{"formula": "InGaSb2", "sg": "C222", "xc": "r2SCAN", "lattice parameter along the a axis [Å]": 3.133, "lattice constant b [Å]": 24.18, "c-axis lattice parameter [Å]": 8.107}
{"formula": "MoPt12In3", "sg": "P4/mmm", "case": "neutral In vacancy (site 2 of 2), 32-atom host supercell", "xc": "HSE06", "DOS near E_F (about ±0.4 eV) [states/eV per atom]": 0.553}
{"formula": "SrAg2GaGe", "sg": "I4mm", "xc": "PBEsol", "DOS near E_F (about ±0.4 eV) [states/eV per atom]": 0.400}
{"formula": "Ni3ZnAl2", "sg": "P4/mmm", "xc": "MACE-MPA-0 (machine-learned potential)", "B_0 [GPa]": 156}
{"formula": "Mo2CrMn3", "sg": "R-3m", "case": "W atom occupying a Mo lattice site, 1 out of 8", "xc": "r2SCAN", "remark": "doubtful: the cells may be in different spin or electronic states, so their differences needn't come from the stated change", "substitution energy E_sub [eV]": -2.31}
{"formula": "Y2CoZn", "sg": "P4/mmm", "case": "(110) surface, film 7.2 angstroms in thickness", "xc": "r2SCAN", "magnetic moment per atom [μB/atom]": 0.17}
{"formula": "CdHg2Zn2Se5", "sg": "I-4m2", "case": "(100) surface, 6.3 Å film", "xc": "r2SCAN+D4", "γ_surf [J/m2]": 0.42}
{"formula": "RuAl5", "sg": "I4/mcm", "xc": "LAK", "enthalpy of formation [eV/atom]": -0.33}
{"formula": "La3Y2ScO6", "sg": "C2/m", "xc": "PBEsol", "enthalpy of formation [eV/atom]": -2.93}
{"formula": "MgSnCoF6", "sg": "P312", "case": "(11-20) surface, film 10.6 angstroms in thickness", "xc": "PBEsol", "largest local spin magnetic moment μ_spin [μ_B]": 2.596}
{"formula": "Li2PdBr6", "sg": "P-31m", "case": "atomically thin sheet, 2 layers thick", "xc": "r2SCAN+D3(BJ)", "cleaving energy [J/m2]": 0.20}
{"formula": "MgCu2SiSe4", "sg": "Pmn21", "case": "Au atom occupying a Si lattice site, 1 out of 4", "xc": "r2SCAN", "substitution energy E_sub [eV]": 2.53}
{"formula": "Sc4InSnC2", "sg": "P-6m2", "xc": "r2SCAN+SOC", "remark": "doubtful: it includes the strain energy of another functional's geometry", "enthalpy of formation [eV/atom]": -0.78}
{"formula": "InAl2PSb2", "sg": "P3m1", "xc": "PBEsol", "Debye temperature from elastic constants [K]": 272.1}
{"formula": "Pd3Al", "sg": "P4/mbm", "case": "Ga atom occupying an Al lattice site, 1 out of 8", "xc": "r2SCAN", "lattice parameter along the a axis [Å]": 5.367, "c-axis lattice parameter [Å]": 4.055, "average bond length at the dopant site (8 nearest neighbors) [Å]": 2.606, "relative variation of the volume per atom [%]": 0.186}
{"formula": "LaAgO", "sg": "P4/nmm", "case": "(100) surface, film 12.0 angstroms in thickness", "xc": "PBEsol", "theoretical energy gap [eV]": 0.00}
{"formula": "Pb3S2Se", "sg": "P21/m", "case": "(010) surface, film 4.2 angstroms in thickness", "xc": "HSE06", "IP [eV]": 5.21}
{"formula": "Cd6HgS3Te4", "sg": "R3m", "case": "neutral Cd vacancy (site 4 of 6), 42-atom host supercell", "xc": "PBEsol", "mean outward relaxation of the nearest neighbours around the defect [Å]": -0.081, "greatest distance moved by any host atom [Å]": 0.505}
{"formula": "Pt3Ag5", "sg": "P4/mmm", "xc": "BLYP", "theoretical energy gap [eV]": 0.00}
{"formula": "cubic perovskite BaNbO3", "sg": "Pm-3m", "xc": "r2SCAN+D3(BJ)-ATM+SOC", "DOS near E_F (about ±0.4 eV) [states/eV per atom]": 0.252}
{"formula": "rh-indium(III) oxide", "case": "Re atom occupying an In lattice site, 1 out of 16", "xc": "mBEEF", "remark": "doubtful: it includes the strain energy of another functional's geometry", "substitution energy E_sub [eV]": 3.15}
{"formula": "MgAgBi", "sg": "P4/nmm", "case": "(001) surface, 13.7 Å film", "xc": "HSE06", "DOS near E_F (about ±0.2 eV) [states/eV per atom]": 0.150}
{"formula": "Li2MgZrSe4", "sg": "P2/m", "xc": "TM", "directional harmonic mean hole mass ⟨1/m_h*⟩⁻¹ [mₑ]": 0.435}
{"formula": "PbCd2HgSe4", "sg": "I-42m", "xc": "LDA", "directional harmonic mean hole mass ⟨1/m_h*⟩⁻¹ [mₑ]": 0.879}
{"formula": "In2F3", "sg": "C2/m", "xc": "PET-MAD-S 1.6 (machine-learned potential)", "enthalpy of formation [eV/atom]": -2.25}
{"formula": "Au2Al", "sg": "Fm-3m", "case": "(110) surface, 17.0 Å film", "xc": "r2SCAN", "vacuum work function [eV]": 4.63}
{"formula": "Pt4Pd3Sb", "sg": "C2/m", "case": "Ge atom occupying a Sb lattice site, 1 out of 4", "xc": "r2SCAN", "remark": "doubtful: the average over energy may be far from the value at the Fermi level itself, and can even change the other way", "DOS near E_F (about ±0.4 eV) [states/eV per atom]": 0.929}
{"formula": "Ca3Pt2Au", "sg": "Cmmm", "case": "(010) surface, film 14.7 angstroms in thickness", "xc": "PBEsol", "vacuum work function [eV]": 2.69}
{"formula": "Au2In3", "sg": "P63/mmc", "case": "(0001) surface, film 19.9 angstroms in thickness", "xc": "mBEEF", "remark": "doubtful", "DOS near E_F (about ±0.2 eV) [states/eV per atom]": 0.393}
{"formula": "SnGeTe2", "sg": "C2", "case": "neutral Te-on-Ge antisite defect (site 1 of 3), vs. pure elements, 36 atoms/cell", "xc": "PBEsol", "remark": "doubtful", "defect formation enthalpy ΔH_f [eV]": 0.71}
{"formula": "Ru2CoNi", "sg": "P-6m2", "xc": "r2SCAN", "magnetic moment per atom [μB/atom]": 0.23}
{"formula": "ScAlN2", "sg": "Pm", "case": "Ge atom occupying an Al lattice site (site 3 of 4), 1 out of 8", "xc": "r2SCAN+D3(BJ)", "substitution energy E_sub [eV]": 4.04}